With AM05, we obtain for Li2GeSeS2 (Cc) (remark: doubtful) a CBM effective mass of 0.56 mₑ. With r²SCAN, we obtain for ordered W0.5Mo0.5O3 (Pmn2_1) a CBM effective mass of 0.77 mₑ. Calculations on TiZrHfS6 (R3) with rev-vdW-DF2 yield a CBM effective mass of 0.65 mₑ. With PBE, we obtain for ordered Sn0.5Si0.5O2 (C2) a CBM effective mass of 0.57 mₑ. Calculations on ordered Sc0.6In0.4N (Immm) with r²SCAN (remark: doubtful) yield a CBM effective mass of 0.51 mₑ. Calculations on Ge5SSe2Te2 (Cm) with GLLB-SC yield a CBM effective mass of 0.14 mₑ. With LDA, we obtain for AgAlCl4 (C2/m) a CBM effective mass of 0.37 mₑ. With PBE+D3(BJ), we obtain for a sheet of Zr3S4Se2 (C2/m) (2 layers) (remark: doubtful) a CBM effective mass of 0.45 mₑ. Calculations on a 2D sheet of AgP2SbSe6 (C2) (thickness 1 layer) with LDA (remark: doubtful) yield a CBM effective mass of 0.19 mₑ. With LDA, we obtain for Ga3ScIn2N6 (Cm) a CBM effective mass of 0.17 mₑ. With PBEsol, we obtain for a 2D sheet of 3R-molybdenum disulfide (R3m) (thickness 1 layer) a CBM effective mass of 0.47 mₑ. With PBE, we obtain for a sheet of W2S3Se (Cm) (2 layers) (remark: doubtful) a CBM effective mass of 0.46 mₑ. With LDA, we obtain for WRb4SeO6 (P3) (remark: doubtful) a CBM effective mass of 6.63 mₑ. With vdW-DF-cx, we obtain for CdCl2 (R-3m) a CBM effective mass of 0.36 mₑ. Calculations on Mg6TeSe5 (P31m) with PBEsol yield a CBM effective mass of 0.18 mₑ. With PBE, we obtain for a 2D sheet of rhombohedral tungsten disulfide (2-layer) a CBM effective mass of 0.30 mₑ. Calculations on As2SeS2 (Cm) with PBE+D4 yield a CBM effective mass of 0.33 mₑ. Calculations on Sb3AsTa4O16 (P2) with PBE (remark: doubtful) yield a CBM effective mass of 1.70 mₑ. Calculations on Al5GaPSb5 (Pm) with vdW-DF-C09 yield a CBM effective mass of 0.11 mₑ. Calculations on Na4O12IBr3 (R3) with r²SCAN (remark: doubtful) yield a CBM effective mass of 2.21 mₑ. With PBE, we obtain for Ir2Ca2S5O (Amm2) (remark: doubtful: the gap is so narrow that the bands may be inverted) a CBM effective mass of 0.60 mₑ. With PBE, we obtain for Ag2GeS3 (Cmc2_1) a CBM effective mass of 0.11 mₑ. With r2SCAN+rVV10, we obtain for a 2D sheet of PtHfS4 (P2/m) (2-layer) (remark: doubtful: the cells may differ in a second way, such as a distortion that only some of them made, so their differences needn't come from the stated change) a CBM effective mass of 0.42 mₑ. Calculations on a 2D sheet of InYSSe2 (R3m) (thickness 1 layer) with PBE+D3(BJ) yield a CBM effective mass of 0.46 mₑ. Calculations on PbGe3STe2Se (Pm) with LDA (remark: doubtful: the gap is so narrow that the bands may be inverted) yield a CBM effective mass of 0.26 mₑ. With vdW-DF, we obtain for a sheet of WMoTe4 (Pmma) (3 layers) a CBM effective mass of 0.45 mₑ. Calculations on YAl2InN4 (Pmmm) with r²SCAN yield a CBM effective mass of 0.18 mₑ. Calculations on Na3AsS2Se2 (P2_1) with revTPSS yield a CBM effective mass of 0.50 mₑ. With r2SCAN+rVV10, we obtain for Al10GaInAs12 (Amm2) (remark: doubtful) a CBM effective mass of 0.33 mₑ. With TPSS, we obtain for Tl3VSeS3 (R3m) (remark: doubtful) a CBM effective mass of 1.19 mₑ. With r²SCAN, we obtain for NiNaKF6 (F-43m) a CBM effective mass of 2.13 mₑ. Calculations on AlInMgO4 (R3m) with PBEsol yield a CBM effective mass of 0.30 mₑ.